Task: estimate the r2SCAN meta-GGA result for neutral V_Se (site 1 of 2) in Ba₃SSe₂ (space group C2/c) (36-atom host supercell) (remark: doubtful: the moment doesn't fit the electron count, so bands are partly filled on this k-mesh).
Answer: calculated width of the largest electronic gap close to EF 1.523 eV and calculated highest occupied to lowest unoccupied eigenvalue gap 0.000 eV

Q: What does r2SCAN meta-GGA give for Au_Pd (site 1 of 2) in Pd₂In (space group Pnma) (site fraction 1/16)?
A: The unit-cell edge length a is 5.657 Å, the unit-cell parameter b is 4.249 Å, the c-axis lattice parameter is 8.310 Å, the average distance from the dopant site to its 12 nearest neighbors is 2.895 Å and the relative change in mean atomic volume is 0.741 %.

Q: What does HSE06+D3 give for a free-standing 2D crystal of NbS₂Br₂ (space group C2/m) (3L)?
A: The ionization potential is 6.21 eV.

Q: What does optB88-vdW give for the (1 1 0) surface plane of TiPt₂Cu (space group P4/mmm) (11.4 Å thick film) (remark: doubtful: it includes the strain energy of another functional's geometry)?
A: The γ_surf is 1.59 J/m².

Task: estimate the AM05 result for Be_Cu in delafossite LaCuO₂ (12.5% Be-doped) (remark: doubtful: the moment doesn't fit the electron count, so bands are partly filled on this k-mesh).
Answer: calculated width of the largest electronic gap close to EF 2.213 eV and calculated highest occupied to lowest unoccupied eigenvalue gap 0.000 eV

Q: What does DFT-LDA give for the (112̄0) surface plane of ScSH (space group P6̄m2) (8.7 Å thick film)?
A: The ionization potential is 5.34 eV.

Q: What does DFT-LDA give for the (110) surface of Pd8Cu (space group I4/mmm) (5.8 Å film)?
A: The work function φ is 5.40 eV.

Q: What does optB86b-vdW give for V₂MoMn (space group Fm3̄m) (remark: doubtful: it includes the strain energy of another functional's geometry)?
A: The E_form is -0.18 eV/atom.

Task: estimate the r2SCAN meta-GGA result for the (110) surface of Ag8In3 (space group C2/m) (3.7 Å film).
Answer: work function φ 4.14 eV

Q: What does HSE06 hybrid DFT give for the (100) surface of CoGa2Al6 (space group Immm) (8.2 Å film) (remark: doubtful)?
A: The density of states within about 0.2 eV of the Fermi energy is 0.314 states/eV per atom.

Q: What does GGA-PBEsol give for YGaN₂ (space group P3₁21)?
A: The volume is 13.6 Å^3/atom.

Task: estimate the r2SCAN meta-GGA result for the (110) surface of WRu2Si (space group P4/mmm) (4.0 Å film).
Answer: density of states within about 0.2 eV of the Fermi energy 1.020 states/eV per atom

Task: estimate the GGA-PBEsol result for AlAsO₄ (space group Cmmm).
Answer: calculated minimum direct energy gap 1.471 eV

Q: What does HISS give for Y₂Rh₂In (space group C2/m)?
A: The density of states within about 0.4 eV of the Fermi energy is 0.455 states/eV per atom.

Task: estimate the r2SCAN meta-GGA result for Ti_Mn (site 1 of 5) in Mn₁₄FeCo (space group P4/mmm) (site fraction 1/28) (remark: doubtful).
Answer: substitutional energy 0.98 eV

Task: estimate the GGA-PBEsol result for perovskite GdVO₃ (remark: not the ground state; without LO-TO splitting).
Answer: highest-frequency Γ mode without LO–TO splitting 543 cm⁻¹